{"compound": "rhombohedral Ba2LuBiO6", "space_group": "No. 148", "method": "HSE06", "ΔEf [eV/atom]": -2.5}
{"compound": "C3H5N3O8", "space_group": "Cmc21", "method": "HISS", "theoretical Eg^dir [eV]": 6.350}
{"compound": "hexagonal WTeO6", "space_group": "No. 191", "system": "-1.2% biaxial strain in the (11-20) plane", "method": "PBEsol", "strain-induced change in total energy [meV per atom]": 6.616, "average in-plane normal stress (+ tensile, − compressive) [GPa]": -5.739}
{"compound": "delta-AuSn", "space_group": "No. 194", "system": "+1.5% uniaxial strain along [0001], other dimensions held", "method": "LAK", "N(E) within ~0.2 eV of EF [states/eV per atom]": 0.340, "Fermi velocity averaged over the Fermi surface [10⁵ m/s]": 11.81, "axial stress under uniaxial loading (tensile positive) [GPa]": 1.253}
{"compound": "hexagonal CaAu3Ni2", "space_group": "No. 191", "system": "on the lattice of BaAu3Ni2", "method": "PBEsol", "elastic stiffness c13 [GPa]": 73.60, "elastic stiffness c33 [GPa]": 178.0, "elastic stiffness c44 [GPa]": 50.17, "largest atomic spin magnetic moment [μ_B]": 0.173, "νH": 0.313, "polycrystalline longitudinal elastic wave velocity vl [km s⁻¹]": 3.641}
{"compound": "tetragonal Sr2PdH4", "space_group": "No. 139", "method": "HSE06", "theoretical Eg^dir [eV]": 1.895}
{"compound": "tetragonal HfMn2Hg3", "space_group": "No. 123", "method": "HSE03", "volume per atom [Å³ per atom]": 20}
{"compound": "tetragonal Ba4CuAuBi2", "space_group": "No. 123", "method": "BEEF-vdW", "lowest ω_opt(Γ) (< 0 if imaginary) [cm-1]": 34.66}